[r2SCAN] cubic ZrNbZn4 (space group No. 216): real dielectric function ε1(633 nm) = 1.1, optical dielectric constant (imaginary part, 633 nm) = 20
[r2SCAN] cubic TiVMoGa (space group No. 216): real dielectric function ε1(633 nm) = 6.8, optical dielectric constant (imaginary part, 633 nm) = 26
[r2SCAN] tetragonal Hf2WRu5B2 (space group No. 127): real dielectric function ε1(633 nm) = 21, optical dielectric constant (imaginary part, 633 nm) = 38
[r2SCAN] orthorhombic YAg6Zn6 (space group No. 71): real dielectric function ε1(633 nm) = -17, optical dielectric constant (imaginary part, 633 nm) = 14
[r2SCAN] tetragonal HfNb4Mo5 (space group No. 123): real dielectric function ε1(633 nm) = -4.5, optical dielectric constant (imaginary part, 633 nm) = 19
[r2SCAN] AgIn4Sn4 (space group I-42m): real dielectric function ε1(633 nm) = -33, optical dielectric constant (imaginary part, 633 nm) = 21
[r2SCAN] tetragonal La2Rh3PtGe4 (space group No. 115): real dielectric function ε1(633 nm) = -2.1, optical dielectric constant (imaginary part, 633 nm) = 12
[r2SCAN] orthorhombic CaPdZn3 (space group No. 63): real dielectric function ε1(633 nm) = -13, optical dielectric constant (imaginary part, 633 nm) = 14
[r2SCAN] orthorhombic Ca4Ni3Ga (space group No. 25): real dielectric function ε1(633 nm) = -3.7, optical dielectric constant (imaginary part, 633 nm) = 14
[r2SCAN] rhombohedral BaAuZn2 (space group No. 160): real dielectric function ε1(633 nm) = -9.7, optical dielectric constant (imaginary part, 633 nm) = 10
[r2SCAN+rVV10] trigonal BaSrAu2As2 (space group No. 164): real dielectric function ε1(633 nm) = 13, optical dielectric constant (imaginary part, 633 nm) = 11
[r2SCAN] L12 TiRh3: real dielectric function ε1(633 nm) = -1.6, optical dielectric constant (imaginary part, 633 nm) = 43
[r2SCAN+rVV10] AgSn4Se5 (space group I4/m): real dielectric function ε1(633 nm) = 23, optical dielectric constant (imaginary part, 633 nm) = 36
[r2SCAN] Ta2Cr3Ga (space group R-3m): real dielectric function ε1(633 nm) = 1.7, optical dielectric constant (imaginary part, 633 nm) = 30
[r2SCAN] triclinic Ag3Ga4 (space group No. 2): real dielectric function ε1(633 nm) = -23, optical dielectric constant (imaginary part, 633 nm) = 27
[r2SCAN] tetragonal ordered Ta0.5Nb0.5Fe (space group No. 123): real dielectric function ε1(633 nm) = 3.2, optical dielectric constant (imaginary part, 633 nm) = 23